calcium magnesium sulfide (CaMgS2) in Fd-3m by PBEsol -> E_form -1.84 eV/atom
zirconium titanium nickel silicide (ZrTiNi2Si4) in Pm, biaxially strained by +3% in the (010) plane by PBEsol -> DOS within ~0.2 eV of EF 0.350 states/eV per atom
delafossite CuRhO2, biaxially strained by +3.6% in the (0001) plane by PBE -> ε⊥ (normal to the (0001) plane) -2.635 %
In5P2As3 in R3m by MACE-MPA-0+D3(BJ) (machine-learned potential) -> E_form -0.18 eV/atom
6R-tantalum(IV) selenide in R3m, R3m (form 2) before relaxation by rev-vdW-DF2 (remark: doubtful: it includes the strain energy of another functional's geometry) -> E_form -0.81 eV/atom
SnTi2N2O in I4mm by PBE (remark: doubtful: it includes the strain energy of another functional's geometry) -> E_form -1.18 eV/atom
Sc2GaAl2N5 in Imm2 by SevenNet-0 (machine-learned potential) -> V/N 12.4 Å^3/atom
Si3C in P3m1, biaxially strained by +1.6% in the (0001) plane by SevenNet-0 (machine-learned potential) (remark: doubtful: it relaxed to a cell whose proportions differ from the given one's by over 8%) -> V/N 14.5 Å^3/atom